Calculated properties

formula & symmetry & system & experiment & functional & remark & result \\
\hline
hexagonal SrAg$_5$ & P6/mmm & (11$\bar{2}$0) plane strained biaxially by -3% & - & r2SCAN meta-GGA & without LO-TO splitting & highest phonon wavenumber at q = 0 (without LO–TO splitting) 199 cm⁻¹ \\
Pt2PdAl & Fmmm & - & - & MACE-MPA-0 (machine-learned potential) & - & average volume per atom 15 A^3/atom \\
rhombohedral graphite (C) & - & - & C (diamond, Fd-3m): highest zone-centre phonon 1332 cm⁻¹ (single crystal, Raman) & r2SCAN+rVV10 & doubtful: the k-mesh, or the interpolation on it, may be too coarse; without LO-TO splitting & highest phonon wavenumber at q = 0 (without LO–TO splitting) 1594 cm⁻¹ \\
orthorhombic Sn$_2$F$_3$Cl & Cmcm & - & - & r2SCAN meta-GGA & without LO-TO splitting & highest phonon wavenumber at q = 0 (without LO–TO splitting) 439 cm⁻¹ \\
orthorhombic Ag$_2$CdGeS$_2$Te$_2$ & Fmm2 & - & - & PET-OMat-S (machine-learned potential) & - & lowest optical phonon frequency at Γ (imaginary shown as negative) 21.31 cm⁻¹ \\
tetragonal VCrNi$_8$ & P4/m & (001) plane strained biaxially by +2.4% & - & DFT (PBEsol) & - & lowest optical phonon frequency at Γ (imaginary shown as negative) 146.9 cm⁻¹ \\
hexagonal CsY$_2$TlS$_4$ & P$\bar{6}$m2 & same cell size and shape as CsY$_2$TlSe$_4$ & - & B3PW91 & - & calculated minimum direct band gap 3.808 eV \\
SnTiS2Se2 & P3m1 & - & - & PBEsol+DMFT & - & largest screened d-shell local moment in the paramagnetic phase 0.021 μB; largest unscreened (instantaneous) d-shell local moment 1.435 μB \\
rhombohedral Na$_2$TiTeO$_6$ & R3 & -2.4% biaxial strain in (0001), no Poisson relaxation & - & DFT (PBEsol) & - & lowest optical phonon frequency at Γ (imaginary shown as negative) 161.5 cm⁻¹ \\
YZrB4 & P6/mmm & 1 + 1 superlattice & - & r2SCAN meta-GGA & - & E$_f$ -0.9 eV per atom \\
trigonal AlZr & P$\bar{3}$m1 & - & AlZr (Cmcm): resistivity 105 μΩ cm (293 K) & DFT (PBEsol) & doubtful & phonon-limited in-plane resistivity ρ$_{ab}$ at 300 K 42.29 μΩ cm; dimensionless electron–phonon coupling λ$_{el}$-ph 0.934 \\
orthorhombic ordered Cs$_{0.25}$Li$_{0.75}$Cl & Cmmm & - & - & r2SCAN meta-GGA & - & average volume per atom 24 A^3/atom \\
tetragonal VMnCd & I4mm & - & - & r2SCAN meta-GGA & - & density of states within about 0.2 eV of the Fermi energy 0.434 states/eV per atom; average electron speed at the Fermi level 1.973 10⁵ m/s \\
tetragonal CoNiZn$_2$ & P4/mmm & - & - & HSE06 hybrid DFT & - & lowest optical phonon frequency at Γ (imaginary shown as negative) 147.8 cm⁻¹ \\
Cs2RbKF4 & P2/m & on the lattice of Cs2RbTlF4 & - & DFT (PBEsol) & without LO-TO splitting & highest phonon wavenumber at q = 0 (without LO–TO splitting) 236 cm⁻¹ \\
monoclinic Al$_4$SiO$_8$ & C2/m & - & Al4SiO8 (mullite, Pbam): bulk modulus 166.5 GPa (single crystal, 298 K, derived from single-crystal elastic constants, resonant ultrasound spectroscopy) & MACE-MPA-0 (machine-learned potential) & - & bulk modulus K 187 GPa \\
Sr2CaO3 & P-3m1 & -1% biaxial strain in the (0001) plane & - & G0W0+BSE & - & refractive index at 589 nm including excitonic effects 1.960 \\
orthorhombic ordered BeSe$_{0.75}$S$_{0.25}$ & Amm2 & - & - & r2SCAN meta-GGA & - & average volume per atom 17 A^3/atom \\
tetragonal LuTi$_2$InC & P4/mmm & - & - & HSE06 hybrid DFT & - & lowest optical phonon frequency at Γ (imaginary shown as negative) 97.98 cm⁻¹ \\
cubic Mg$_2$Sc$_6$O & Fm$\bar{3}$m & - & - & MS1 & - & E$_f$ -0.7 eV per atom \\
Ba2OS & R-3m & - & - & HSE06 hybrid DFT & - & calculated bandgap 3.1 eV \\
tetragonal ordered Mg$_{0.5}$Zn$_{0.5}$Te & P$\bar{4}$m2 & (001) plane strained biaxially by -2.25% & - & BLYP & - & relative permittivity ε$_r$ (electronic contribution, averaged over directions) 6.856; zero-frequency electronic refractive index (directional average) 2.619; double refraction (n$_e$ − n$_o$) -0.031 \\
tetragonal TaPt$_2$ & I4/mmm & - & - & DFT (PBEsol) & - & bulk modulus K 278 GPa \\
tetragonal YZnNiSn$_2$ & I$\bar{4}$m2 & - & - & HSE06 hybrid DFT & - & calculated bandgap 0.0 eV \\